Simulation summary

AgLaBaTe3 (space group P21/m) / r²SCAN+rVV10 / electrons per atom (filled shells, Ag 4d): 9.9 / band centre from the valence band top (filled shells, Ag 4d): -3.95 eV / electrons per atom (filled shells, Ba 5p): 6.0 / band centre from the valence band top (filled shells, Ba 5p): -13.28 eV / electrons per atom (filled shells, La 5d): 1.9 / electrons per atom (filled shells, La 4f): 0.2
Ta2K2O3F6 (space group Pnma) / r²SCAN / electrons per atom (filled shells, K 3p): 6.0 / band centre from the valence band top (filled shells, K 3p): -10.34 eV / electrons per atom (filled shells, Ta 5d): 2.2 / band centre from the valence band top (filled shells, Ta 5d): -3.65 eV / electrons per atom (filled shells, O 2p): 4.9 / band centre from the valence band top (filled shells, O 2p): -1.92 eV
RuFeSc (space group Imma) / r²SCAN / electrons per atom (filled shells, Sc 3d): 1.9 / band centre from the Fermi level (filled shells, Sc 3d): -1.92 eV / electrons per atom (filled shells, Fe 3d): 6.7 / band centre from the Fermi level (filled shells, Fe 3d): -2.74 eV / electrons per atom (filled shells, Ru 4d): 7.4 / band centre from the Fermi level (filled shells, Ru 4d): -2.64 eV
Pd7V3 (space group C2/m) / r²SCAN / electrons per atom (filled shells, V 3d): 3.7 / band centre from the Fermi level (filled shells, V 3d): -1.84 eV / electrons per atom (filled shells, Pd 4d): 9.3 / band centre from the Fermi level (filled shells, Pd 4d): -3.31 eV
C28H46Pb (space group P-1) / r²SCAN+rVV10 / electrons per atom (filled shells, Pb 6s): 2.0 / band centre from the valence band top (filled shells, Pb 6s): -6.43 eV / electrons per atom (filled shells, Pb 6p): 1.3 / band centre from the valence band top (filled shells, Pb 6p): -1.79 eV / electrons per atom (filled shells, C 2p): 3.2 / band centre from the valence band top (filled shells, C 2p): -5.48 eV
AlY3C3 (space group Pmma) / r²SCAN+rVV10 / electrons per atom (filled shells, Y 4d): 1.9 / band centre from the Fermi level (filled shells, Y 4d): -2.80 eV / electrons per atom (filled shells, Al 3p): 2.1 / band centre from the Fermi level (filled shells, Al 3p): -2.33 eV / electrons per atom (filled shells, C 2p): 3.2 / band centre from the Fermi level (filled shells, C 2p): -3.84 eV
Ba4NaP3O (space group I4/mcm) / r²SCAN+rVV10 / electrons per atom (filled shells, Ba 5p): 5.9 / band centre from the valence band top (filled shells, Ba 5p): -12.87 eV / electrons per atom (filled shells, P 3p): 4.5 / band centre from the valence band top (filled shells, P 3p): -1.46 eV / electrons per atom (filled shells, O 2p): 5.2 / band centre from the valence band top (filled shells, O 2p): -2.62 eV
Co3La4O10 (space group P21/c) / r²SCAN+U / electrons per atom (filled shells, La 5d): 1.2 / band centre from the Fermi level (filled shells, La 5d): -3.71 eV / electrons per atom (filled shells, La 4f): 0.2 / band centre from the Fermi level (filled shells, La 4f): -2.80 eV / electrons per atom (filled shells, Co 3d): 7.1 / band centre from the Fermi level (filled shells, Co 3d): -3.51 eV